## clean TiN(100) after replacing N with 3 F at 1.4 nm⁻², recoil ejection of TiF2 from the surface, kick along the outward normal to the group TiF2 as a whole with ligands that it shared with its neighbours, which has 4 Ti-N and 4 F-Ti bonds to the surface and whose Ti lies 1.79 Å below the highest atom, 0.71 nm² cell at 0 K
DFT-r2SCAN results
pre-recoil average Bader net charge of the titanium atoms bonded to it: 1.80 e